Calculated properties

compound & space group & case & theory & remark & mean electron mass [electron masses] \\
\hline
monoclinic tritellurium dichloride & P2$_1$/c & - & r²SCAN+D3(BJ) & doubtful & 1.40 \\
orthorhombic In$_2$SeS & Pnma & - & r²SCAN+rVV10 & - & 0.15 \\
TiSiO4 & C2 & +2% biaxial strain in the (010) plane, other dimensions held & optB88-vdW & doubtful & 2.09 \\
monoclinic MgZn$_2$O$_3$ & Cm & - & revPBE & - & 0.23 \\
monoclinic Cd$_2$Sc$_2$AlGaO$_8$ & Pm & - & DFT-PBEsol & - & 0.37 \\
trigonal indium arsenate & P3$_1$21 & - & DFT-PBEsol & - & 0.37 \\
Ba2LaTaO6 & R-3 & -1.5% uniaxial strain along [0001] & DFT-PBE & - & 0.79 \\
Mg3CdZn2Se6 & P3m1 & - & revPBE & - & 0.14 \\
trigonal Zn$_4$SeTe$_3$ & P3m1 & - & RPBE & - & 0.08 \\
Pb2TiSnO6 & Pmm2 & - & DFT-r2SCAN & - & 0.65 \\
orthorhombic W$_2$MoO$_9$ & Cmmm & under uniaxial strain of -1% in the [010] direction & DFT-PBEsol & doubtful: the gap is so narrow that the bands may be inverted & 0.22 \\
hexagonal MoSSe & P$\bar{6}$m2 & under uniaxial strain of -1.5% in the [11$\bar{2}$0] direction & DFT (LDA) & doubtful & 0.50 \\
KLaTi2O6 & Amm2 & - & DFT-PBE & - & 1.01 \\
monoclinic GeSiS$_2$Se$_2$ & C2 & C2 configuration, 50% heteroatomic pairs & DFT (LDA) & - & 0.49 \\
rhombohedral Y$_3$LuO$_6$ & R3 & +3.6% biaxial (0001) strain at constant perpendicular cell length & DFT-PBE & - & 0.45 \\
2H-WSe2 & P63/mmc & - & DFT-PBE & - & 0.44 \\
rhombohedral ScGaN$_2$ & R$\bar{3}$m & under uniaxial strain of +3% in the [11$\bar{2}$0] direction & DFT (LDA) & doubtful & 0.50 \\
orthorhombic tantala & Pmm2 & +1% (001) biaxial strain & DFT-PBE & - & 0.57 \\
monoclinic Sn$_3$Ge$_3$N$_8$ & Pm & +2.25% (001) biaxial strain & DFT-PBEsol & - & 0.15 \\
monoclinic InAl$_3$N$_4$ & Pm & - & DFT-PBEsol & - & 0.25 \\
cubic MgZnAl$_4$O$_8$ & F$\bar{4}$3m & +0.75% (001) biaxial strain & DFT-PBE & - & 0.35 \\
zirconium nitride bromide & - & atomically thin sheet & DFT (LDA) & - & 0.59 \\
trigonal CaH$_2$O$_2$ & P$\bar{3}$m1 & +0.75% (0001) biaxial strain & rSCAN & - & 0.49 \\
WMoSe3Te & P3m1 & -3.6% biaxial strain in the (0001) plane & r²SCAN+D3(BJ) & - & 0.51 \\